Calculated properties

ωB97M-V//ωB97X-D3(BJ) predicts that the ligand redistribution ZrH3Cl(g) + BH3(g) → ZrH4(g) + BH2Cl(g) (remark: not checked against measurements) has a reaction enthalpy at 298 K of 122.9 kJ/mol, a Gibbs energy of reaction at 100 °C and 1 bar of 123.4 kJ/mol, a Gibbs energy of reaction at 200 °C and 1 bar of 123.6 kJ/mol, a Gibbs energy of reaction at 300 °C and 1 bar of 123.8 kJ/mol and a Gibbs energy of reaction at 400 °C and 1 bar of 124.1 kJ/mol.
r2SCAN-D4//ωB97X-D3(BJ) predicts that the protolytic elimination of HCl from W(NH2)Cl4 + NH3 to form W(NH2)2Cl3 in the gas phase (remark: the same calculation in ωB97M-V missed its lab check on transition metals' reaction enthalpies; strong spin-orbit coupling is left out) has a reaction enthalpy at 298 K of 19.2 kJ/mol.
CCSD(T)//ωB97X-D3(BJ) gives the ligand redistribution WH2Br3(g) + BH3(g) → WH3Br2(g) + BH2Br(g) (remark: not checked against measurements; strong spin-orbit coupling is left out) a reaction enthalpy at 298 K of 28.9 kJ/mol.
PW6B95-D3(BJ)//ωB97X-D3(BJ) predicts that the ligand redistribution SiF4(g) + GeH4(g) → SiHF3(g) + GeH3F(g) (remark: not checked against measurements) has a reaction enthalpy at 298 K of 87.3 kJ/mol.